Crystal; Theory; Remark; H height above the top atomic layer in charge state -2 [Å]; Bader charge of the H atom in charge state -2 [e]
vacancy of Pt beside an adatom of H in free-standing monolayer 1T-PtSe2; HSE06 hybrid DFT; "the same atoms are lower as another defect; such sites, shapes and spins missed their lab check"; 1.09; -0.12